Computed values

At the r2SCAN+rVV10 level, LiRh2Sb (Fm-3m) shows a hyperbolic bandwidth of 0.00 eV, a chroma C* of 11, a CIE L* of 76, an a* value of -7, a b* of 8 and a smallest principal plasma frequency ħω_p of 4.69 eV. According to G0W0 with spin-orbit coupling, Ag2CdSiSe3S (Cm) has a calculated bandgap of 1.66 eV.